compound	symmetry	case	method	remark	result
In₃AlP₄	I-42m, no. 121	-2.4% biaxial strain in the (100) plane, other dimensions held	PET-OMAD-S (machine-learned potential)	-	strain energy 13.87 meV atom⁻¹; direction-averaged in-plane stress σip (positive for tension) -4.056 GPa
Gd₃ScO	Pm-3m, no. 221	-1.2% biaxial strain in the (001) plane	MACE-MPA-0 (machine-learned potential)	not the ground state; without LO-TO splitting	highest-frequency Γ mode without LO–TO splitting 329 cm⁻¹